PBEsol on HSE06 geometries run on alpha-Al2O3 (R-3c), Fe on Al's site, charge -1, spin 2, about C1 symmetry finished: summed spin population Σρ(Al) = 0.03 electrons, summed spin population Σρ(Fe) = 3.52 electrons, summed spin population Σρ(O) = 0.45 electrons
hybrid DFT (HSE06) run on wurtzite AlN (P63mc), N on Al's site, charge -3, spin 1/2, about C1 symmetry finished: summed spin population Σρ(Al) = 0.07 electrons, summed spin population Σρ(N) = 0.93 electrons